Computed values

Within r²SCAN, cubic Tl₂AgScF₆ in Fm3̄m is found to have a mean Bader charge (Tl) of 0.89 e, a mean Bader charge (Ag) of 0.80 e, a mean Bader charge (Sc) of 2.22 e and a mean Bader charge (F) of -0.80 e.

orthorhombic Y₃CuSi₂ in Pnma was studied in r²SCAN, where its mean Bader charge (Y) equals 1.58 e, its mean Bader charge (Cu) equals -1.05 e and its mean Bader charge (Si) equals -1.84 e.

orthorhombic Ca₂AuSn₃ in Fmmm was studied in r²SCAN, where its mean Bader charge (Ca) equals 1.43 e, its mean Bader charge (Au) equals -1.16 e and its mean Bader charge (Sn) equals -0.57 e.

Within r²SCAN, orthorhombic Sc₂CoSi in Amm2 is found to have a mean Bader charge (Sc) of 1.48 e, a mean Bader charge (Co) of -1.44 e and a mean Bader charge (Si) of -1.52 e.